Within DFT (r2SCAN), a Ga atom (bonded to 4 O; 3.28 Å from the defect) at an O vacancy holding one H (charge -1; as H on metal; the missing O was bonded to 1 In, 1 Ga and 1 Zn; nearest metals Zn at 1.5 Å, Ga at 2.0 Å, In at 2.8 Å, In at 3.2 Å and Ga at 3.3 Å) in amorphous InGaZnO4 quenched at 270 K/ps (remark: such values missed their lab check; a learned potential made the glass; it may ionize in a larger cell; metals trap two of the electrons, and in HSE06 such forms are almost never as stable as charge +1) is found to have a gallium-71 quadrupolar coupling C_Q of -22.5 MHz and an asymmetry parameter η of the electric field gradient tensor of 0.74.